Calculated properties

formula  space group  case  theory  calculated min. direct gap [eV]
Mg2Cd2S3Se(010)  Cm, monoclinic  4.1 Å thick film  LDA  2.716